According to r²SCAN+rVV10, rubidium metatitanate (Rb₂TiO₃) (Cmce, No. 64) (non-spin-polarized) has a D_calc of 3.79 g/cc and an E_coh per atom of 5.16 eV atom⁻¹. According to r²SCAN+rVV10, Sc₄C (P-3m1, No. 164) has a D_calc of 3.06 g/cc, a formation energy with respect to competing phases of 88 meV atom⁻¹, an E_coh per atom of 5.18 eV atom⁻¹ and a density of states at the Fermi level of 0.58 per eV per atom.